DFT results

Within r²SCAN, Zn2GaO2N (Cmc2_1) is found to have a V/N of 11.7 Å³ per atom.